DFT results

Formula & Space group & Case & Theory & Remark & Result \\
\hline
PtGe2 (platinum digermanide) & Pnnm & at 600 K & DFT (r2SCAN) & - & cubic-to-harmonic force ratio in percent at classical thermal displacements 28; percent 4-phonon contribution to τ⁻¹ of heat-carrying phonons 12; percent of lattice heat conduction due to interband phonon tunneling 3 \\
HfHo2S5 & Pnma & at 600 K & DFT (r2SCAN) & - & median mean free path of heat carriers 21 nm; median group velocity of heat-carrying phonons 2.4 km s⁻¹; median lifetime of heat-carrying phonons 7.8 ps \\
C40 tantalum disilicide & P6_222 & - & DFT (r2SCAN) & - & rms Fermi velocity 0.50 ×10⁶ m/s; Allen–Dynes logarithmically averaged phonon energy 24 meV; coupling-weighted RMS phonon energy 29 meV; product λ⟨ω²⟩ of electron-phonon coupling strength and mean-square phonon energy 320 meV²; median phonon energy weighted by α²F(ω)/ω 20 meV; maximum phonon energy 52 meV \\
Mg6O8Si & Fm-3m & - & DFT (r2SCAN) & - & Frohlich constant for electrons 1.74; electron polaron binding energy 165 meV; electron polaron mass 0.55 m_0; hole Fröhlich coupling constant 6.80; average energy of the polar longitudinal-optic modes 93 meV \\
huntite-type terbium iron borate & - & - & r²SCAN+U and HSE06 & signs depend on the cell's orientation & piezoelectric modulus e11 -0.89 C/m²; piezoelectric modulus e14 0.34 C/m² \\
MnTaO4 & P-1 & - & r²SCAN+U & - & Ta–O nearest-neighbor distance 1.89 angstrom; Mn–O nearest-neighbor distance 1.90 angstrom \\
CoGeNa2O4 & Pc & - & r²SCAN+U and HSE06 & - & highest polar longitudinal optical phonon frequency 796 1/cm \\
AgBiCr4O14 & I4 & p-type carriers & HSE06 with spin–orbit coupling & The holes are so heavy that they may hop rather than move in bands, which the calculation assumes & (PF/τ)_max (300 K) 1.2 ×10¹⁰ W/(m K² s); (PF/τ)_max (600 K) 0.85 ×10¹⁰ W/(m K² s); (PF/τ)_max (900 K) 0.84 ×10¹⁰ W/(m K² s) \\